DFT results

PET-OMat-S (machine-learned potential) run on CuCoPtNi (Pmmm) finished: bulk modulus B = 172 GPa
DFT-PBE run on Al3P2As (P3m1) finished: bulk modulus B = 77 GPa
DFT-PBEsol run on ScGaO3 (Pm-3m) finished: bulk modulus B = 120 GPa
MACE-MPA-0 (machine-learned potential) run on In2GeHfO7 (Cm) finished: bulk modulus B = 111 GPa